Calculated properties

r²SCAN predicts that Mg2 S3 Se1 [Pm, monoclinic] has a mean shortest distance from Se to any other atom of 2.224 Å and a mean shortest distance from S to any other atom of 2.143 Å.

r2SCAN+D3(BJ) gives Ga2 S2 Se3 [Cm, monoclinic] a mean shortest distance from Se to any other atom of 2.366 Å and a mean shortest distance from S to any other atom of 2.449 Å.